DFT results

- Ir(111), with a quarter layer of O in fcc hollows (2×2), Cl atom (bonded to Si) of intact adsorbed SiMe2Cl2, coverage 0.98 per nm²: r²SCAN on r²SCAN+rVV10 geometries (remark: at best metastable, as a reacted form is lower) ground-state q_Bader(Cl) -0.75 e
- dititanium nitride (P42/mnm), Cl interstitial migration, Cl on a N site with the N atom pushed out at rest, highest saddle for 3D diffusion, Cl coordinated by 6 Ti, host N displaced from lattice sites: r²SCAN Bader charge on Cl -1.57 e, Cl Bader volume 17.2 Å³
- a-HfO2 functionalized with OH at 6.7 groups/nm², Cl atom (in Cl2Hf; bonded to Hf; accepting an H bond from O) of the adsorbed product of the step O-H* + O-HfCl3* → (O)2HfCl2* + HCl (earlier: HfCl4 binds at O-H and loses Cl as HCl), coverage 0.84 × 10¹⁴ cm⁻²: r²SCAN on r²SCAN+rVV10 geometries (remark: one small patch, and a learned potential made the glass; the product may have lower forms) ground-state q_Bader(Cl) -0.69 e, Cl Bader charge (core-hole state, incl. hole charge) 0.07 e, Bader electrons gained by the adsorbate upon core-hole creation (overestimates the charge transfer) 0.25
- AlCTi2 (P63/mmc), Cl at a vacancy trap on the C sublattice, nearest neighbors of Cl: 6 Ti: r²SCAN Bader charge on Cl -1.19 e, Cl Bader volume 15.9 Å³
- cuprite cuprous oxide, Cl(O)–Va(Cu) center, charge 0, atom: Cl with 3 Cu at 2.15 Å, part of the defect: r²SCAN Cl Bader charge q (ground state) -0.51 e
- clean (110) surface of tungsten, Cl atom (bonded to 3 W of the surface; one of 3 alike) of reacted PCl3 (split into P (on W) and 3 × Cl (on W)), coverage 0.88 × 10¹⁴ cm⁻²: r²SCAN on r²SCAN+rVV10 geometries (remark: other products may be lower) ground-state q_Bader(Cl) -0.62 e, Cl Bader charge (core-hole state, incl. hole charge) -0.11 e, Bader electrons gained by the adsorbate upon core-hole creation (overestimates the charge transfer) 0.54, peak-to-peak variation of the initial-state chlorine 2p3/2 shift among like atoms 0.16 eV
- excess chlorine atom in a-Mo2C, in one cell, at the highest saddle of the easiest endless path, with nearby atoms Mo 2.34, Mo 2.39, Mo 2.39, Mo 2.53, C 2.64, Mo 2.87 Å away: r²SCAN (remark: a learned potential made the glass) Cl Bader charge -0.72 e, rough estimate of the partial volume of chlorine 17.1 Å³, maximum host-atom displacement (Mo atom) 1.50 Å
- hydroxylated monoclinic ZrO2(-111), with 4.5 bridging OH per nm², Cl atom (bonded to Cl, and to Zr of the surface; accepting an H bond from O) of intact adsorbed Cl2, coverage 0.75 per nm²: r²SCAN on r²SCAN+rVV10 geometries (remark: at best metastable, as a reacted form is lower; a bond of the surface opens) ground-state q_Bader(Cl) -0.42 e
- Si(100)-(2×1) with two Cl atoms per dimer, one at each end, surface Cl atom (bonded to Ti of the adsorbate; 2.8 Å above the adsorbate-free surface's top heavy atom) beside reacted TiI4 (split into ClI3Ti (with Cl from the slab, with no bond to the surface) and I (on Si)), coverage 0.85 × 10¹⁴ cm⁻²: r²SCAN on r²SCAN+rVV10 geometries (remark: other products may be lower) ground-state q_Bader(Cl) -0.52 e, Cl Bader charge (core-hole state, incl. hole charge) 0.08 e
- hydroxylated bixbyite Y2O3(111), with 3.1 bridging OH per nm², Cl atom (in Cl3Ti; bonded to Ti) of the adsorbed product of the step O-H* + TiCl4 → O-TiCl3* + HCl, coverage 0.52 per nm²: r²SCAN on r²SCAN+rVV10 geometries (remark: the product may have lower forms) ground-state q_Bader(Cl) -0.67 e, Cl Bader charge (core-hole state, incl. hole charge) 0.06 e, Bader electrons gained by the adsorbate upon core-hole creation (overestimates the charge transfer) 0.29
- CNTi2 (I41/amd), Cl(i) center, Cl replaces C and the displaced C goes off-lattice (lowest-energy site), neighbours 6 Ti/8 N/1 C: r²SCAN Bader charge on Cl -0.86 e, Cl Bader volume 15.4 Å³
- α-Al2O3 (0001) (hydroxylated, bridging OH: 15.3 nm⁻²), Cl atom (in Cl5Ga2; bonded to Ga; accepting an H bond from O; Cl-Ga 2.20 Å; one of 2 alike) of the adsorbed product of the step O-H* + Ga2Cl6 → O-Ga2Cl5* + HCl, coverage 0.73 × 10¹⁴ cm⁻²: r²SCAN on r²SCAN+rVV10 geometries (remark: the product may have lower forms) ground-state q_Bader(Cl) -0.61 e, Cl Bader charge (core-hole state, incl. hole charge) 0.10 e, Bader electrons gained by the adsorbate upon core-hole creation (overestimates the charge transfer) 0.17